Simulation summary

amorphous Al70Mg30 oxide
functional: r2SCAN+rVV10
remark: a learned potential made the glass; this method failed its lab check; its conductivities tend to be low
harmonic (Allen-Feldman) thermal conductivity at 600 K: 1.84 W m-1 K-1

amorphous Ge44Sb20As6Te30
functional: r2SCAN+rVV10
remark: a learned potential made the glass; this method failed its lab check; its conductivities tend to be low
harmonic (Allen-Feldman) thermal conductivity at 100 K: 0.159 W m-1 K-1
harmonic (Allen-Feldman) thermal conductivity at 150 K: 0.167 W m-1 K-1
harmonic (Allen-Feldman) thermal conductivity at 200 K: 0.170 W m-1 K-1
harmonic (Allen-Feldman) thermal conductivity at 250 K: 0.172 W m-1 K-1
harmonic (Allen-Feldman) thermal conductivity at 400 K: 0.174 W m-1 K-1
harmonic (Allen-Feldman) thermal conductivity at 500 K: 0.174 W m-1 K-1